## vanadium(III) nitride (P-6m2), Cl trapped at a vacancy of N, Cl coordinated by 6 V and 8 N, vacancy formation energy included, Cl from HCl releasing H₂, removed N referenced to elemental N
r2SCAN+rVV10 on rescaled r2SCAN geometries results
remark: not checked against measurements
solution energy E_sol excluding zero-point energy: 5.15 eV
solution energy E_sol with r²SCAN ZPE: 5.19 eV

## dinickel silicide (Pnma), tin substitutional on silicon (Sn(Si)), element-rich limits at μ_i = μ_i(pure element) or where a vacancy formation energy reaches zero, other compounds neglected
PBEsol on r2SCAN geometries results
remark: not checked against measurements
heat of solution of bulk tin at the Ni-rich limit: 0.03 eV
heat of solution of bulk tin at the Si-rich limit: 1.91 eV

## tantalum(IV) carbide (Fm-3m), gallium substitutional on tantalum (Ga(Ta))
RPBE on r2SCAN geometries results
remark: not checked against measurements
solution energy of Ga relative to bulk Ga and bulk Ta: 3.77 eV

## titanium disilicide (Cmcm), zirconium substitutional on titanium (Zr(Ti)), element-rich limits at μ_i = μ_i(pure element) or where a vacancy formation energy reaches zero, other compounds neglected
PBEsol on r2SCAN geometries results
remark: not checked against measurements
heat of solution of bulk zirconium at the Ti-rich limit: 0.06 eV
heat of solution of bulk zirconium at the Si-rich limit: -1.96 eV

## Be_i in amorphous Ir₄₅Ta₅₅, relaxed from the largest voids, site-averaged
RPBE on r2SCAN geometries results
remark: not checked against measurements; a learned potential made the glass
heat of solution relative to bulk Be: -0.74 eV
solution energy at the transition state of the lowest-barrier hop (bulk Be reference): 0.48 eV

## trimolybdenum silicide (Pm-3n), C trapped at a vacancy of Mo, C coordinated by 1 Si and 5 Mo, vacancy formation energy included, C referenced to diamond and removed Mo to elemental Mo
RPBE on rescaled r2SCAN geometries results
remark: not checked against measurements
solution energy E_sol excluding zero-point energy: 3.31 eV

## Nb₄N₃ (niobium nitride) (I4/mmm), chlorine at an interstitial site (Clᵢ), lowest-energy site, Cl coordinated by 6 Nb and 12 N, relative to gas-phase Cl₂
RPBE on rescaled r2SCAN geometries results
remark: not checked against measurements
solution energy E_sol excluding zero-point energy: 3.09 eV
solution energy E_sol with r²SCAN ZPE: 3.12 eV

## nickel disilicide (Fm-3m), iridium substitutional on silicon (Ir(Si))
PBEsol on r2SCAN geometries results
remark: not checked against measurements; may not be converged with the cell's size
solution energy of Ir relative to bulk Ir and bulk Si: -0.52 eV

## HfB2 (P6/mmm), H trapped at a vacancy of B, H next to 1 B, including the vacancy's formation, H taken from H2 gas, removed B referred to the pure element
PBEsol on rescaled r2SCAN geometries results
remark: not checked against measurements
solution energy E_sol excluding zero-point energy: 2.61 eV
solution energy E_sol with r²SCAN ZPE: 2.66 eV

## amorphous GeS₂ network, one triplet O2 molecule, energetically preferred site in one glass model, centered 3.28 Å from the nearest atom of the unperturbed network, closest approach O–S at 3.15 Å
r2SCAN+rVV10 results
remark: not checked against measurements; a learned potential made the glass; the search can miss sites where the gas takes an electron or reacts
solution energy E_sol (gas-phase reference, negative = bound): -0.26 eV
change in zero-point energy on dissolution: 0.02 eV

## molybdenum mononitride (Pnma), zinc at an interstitial site (Znᵢ)
RPBE on r2SCAN geometries results
remark: not checked against measurements; the perfect host can distort, which makes this less sure
heat of solution of Zn from bulk zinc: 7.04 eV

## WN (Pm-3m), Cd on N's site, rich limits set by the pure elements or spontaneous vacancies, ignoring other compounds
optB86b-vdW on r2SCAN geometries results
remark: not checked against measurements
heat of solution of bulk cadmium at the W-rich limit: 4.50 eV
heat of solution of bulk cadmium at the N-rich limit: 5.59 eV

## additional La atom in porous low-k organosilicate (SiCOH) containing two CH3 groups for every three Si, charge state q = +2, electron chemical potential at midgap, average over the cells' most stable sites
r2SCAN+rVV10 on r2SCAN geometries results
remark: not checked against measurements; the glass is a bond-switching model
heat of solution relative to bulk La: 0.64 eV
solution energy referenced to the isolated La atom: -3.57 eV

## Hf_i in amorphous Cu₅₀Ta₅₀, relaxed from the largest voids, site-averaged
r²SCAN results
remark: not checked against measurements; a learned potential made the glass
heat of solution relative to bulk Hf: 0.35 eV

## IrAl intermetallic (Pm-3m), bromine at an interstitial site (Brᵢ), lowest-energy site, Br referenced to HBr with H₂ as by-product
PBEsol on rescaled r2SCAN geometries results
remark: not checked against measurements; the real crystal is probably full of vacancies, unlike this ideal one; the small cell strains the interstitial, raising its energy
solution energy E_sol excluding zero-point energy: 10.64 eV
solution energy E_sol with r²SCAN ZPE: 10.66 eV

## Rh_i in amorphous Y₂Si₂O₇, charge state q = -1, electron chemical potential at midgap, average over the cells' most stable sites
DD-PBE0 on r2SCAN geometries results
remark: not checked against measurements; a learned potential made the glass
solution energy referenced to the isolated Rh atom: -0.65 eV

## iridium monosilicide (Pnma), molybdenum substitutional on iridium (Mo(Ir)), element-rich limits at μ_i = μ_i(pure element) or where a vacancy formation energy reaches zero, other compounds neglected
optB86b-vdW on r2SCAN geometries results
remark: not checked against measurements
heat of solution of bulk molybdenum at the Ir-rich limit: 1.31 eV
heat of solution of bulk molybdenum at the Si-rich limit: 0.01 eV

## C1 N1 Ti2 (I4₁/amd), magnesium substitutional on titanium (Mg(Ti)), ordered alloy
optB86b-vdW on r2SCAN geometries results
remark: not checked against measurements
solution energy of Mg relative to bulk Mg and bulk Ti: 2.64 eV

## TiSi (Pnma), Ni on Ti's site, rich limits set by the pure elements or spontaneous vacancies, ignoring other compounds
optB86b-vdW on r2SCAN geometries results
remark: not checked against measurements
heat of solution of bulk nickel at the Ti-rich limit: 2.26 eV
heat of solution of bulk nickel at the Si-rich limit: 0.71 eV

## an extra Y atom in amorphous Ni60Nb40, relaxed from the largest voids, mean over sites
r²SCAN results
remark: not checked against measurements; a learned potential made the glass
heat of solution relative to bulk Y: 1.26 eV
solution energy at the transition state of the lowest-barrier hop (bulk Y reference): 3.04 eV

## dipalladium silicide (P-62m), hafnium substitutional on silicon (Hf(Si)), lowest-energy inequivalent site
PBEsol on r2SCAN geometries results
remark: not checked against measurements
solution energy of Hf relative to bulk Hf and bulk Si: 0.60 eV

## tantalum diboride (P6/mmm), oxygen at an interstitial site (Oᵢ), energetically favored site, oxygen surrounded by 2 B, supplied by H₂O decomposition giving off H₂
PBEsol on rescaled r2SCAN geometries results
remark: not checked against measurements; the real crystal is probably full of vacancies, unlike this ideal one
solution energy E_sol excluding zero-point energy: 4.31 eV
solution energy E_sol with r²SCAN ZPE: 4.14 eV

## niobium trialuminide (I4/mmm), He trapped at a vacancy of Nb, He with 12 Al in its coordination shell, energy to create the vacancy included, uptake from He gas, Nb removed to a pure Nb reservoir
PBEsol on rescaled r2SCAN geometries results
remark: not checked against measurements
solution energy E_sol excluding zero-point energy: 3.36 eV
solution energy E_sol with r²SCAN ZPE: 3.44 eV

## Mo₃Al intermetallic (Pm-3n), carbon at an interstitial site (Cᵢ), energetically preferred site, C with 4 Mo and 2 Al neighbors, CH₄ as the C source, H₂ released
r2SCAN+rVV10 on rescaled r2SCAN geometries results
remark: not checked against measurements
solution energy E_sol excluding zero-point energy: 3.83 eV
solution energy E_sol with r²SCAN ZPE: 3.27 eV